Calculated properties

crystal	system	theory	remark	ΔE_seg (bulk Mo substitutional reference, negative = exothermic segregation) [eV]
gallium at the Σ17 (530)[001] symmetric tilt boundary of bcc Mo	solute on the Mo site 2.6 Å away from the interface plane, boundary area of 0.87 nm² per solute atom	DFT (r2SCAN)	this method missed its lab check	-0.08